DFT results

r²SCAN gives Ti₄Ni₄In₂BiSb (I4̄, no. 82) (-1.5% biaxial strain parallel to (001)) a volume of 17.1 Å³ per atom.
TM gives Rh₄SiP (R3̄m, no. 166) a volume of 14.1 Å³ per atom.
SevenNet-l3i5 (machine-learned potential) gives SrZrP₂O₈ (C2/m, no. 12) a volume of 14.6 Å³ per atom.
SevenNet-0 (machine-learned potential) gives Ir₂ZnGa (P4/mmm, no. 123) a volume of 14.2 Å³ per atom.
HSE12 predicts that Cu₄SnGeS₆ (Cm, no. 8) has a volume of 19.5 Å³ per atom.
r²SCAN gives Hg5S3Te2 (I-4m2) a volume of 29.6 Å³ per atom.
LAK predicts that Sr3MgO (Pm-3m) has a volume of 30.5 Å³ per atom.
LDA predicts that VMo₂P₃ (R32, no. 155) has a volume of 13.5 Å³ per atom.